First-principles data

When an isolated slab with 8 metal-atom layers built from bulk ferroelectric Pca21 Hf0.5Zr0.5O2 in the (010) orientation (polar c axis, layer-by-layer Hf/Zr ordering, 2 adsorbed H2O per face per 27 Å² surface unit cell) is calculated with one-shot HSE06 on r2SCAN+rVV10 orbitals and geometries (remark: not checked against measurements; sensitive to the arrangement of H), the ΔIP vs. bare film (bulk VBM reference, mean of both surfaces) is -0.48 eV. We ran r2SCAN+rVV10 on a T-phase (P42/nmc) HfO2 (101) film with 5 layers of metal ions and vacuum on both sides (Miller indices referred to a 3.6 × 3.6 × 5.2 Å cell, 1 HF adsorbed per 45 Å² surface cell on each side) (remark: not checked against measurements; the bare film is only metastable; sensitive to the arrangement of H) and found that its ΔIP vs. bare film (bulk VBM reference, mean of both surfaces) is 0.19 eV.